Calculated properties

| formula | symmetry | theory | avg. NN distance at the Pt site (10 neighbors) [Å] |
|---|---|---|---|
| ordered PtGe0.5Si0.5 | P21/m, No. 11 | PBE | 2.742 |
| PtCu3Al8 | C2, No. 5 | PBE | 2.604 |
| PdPt3Ge2Si2 | Pm, No. 6 | PBE | 2.732 |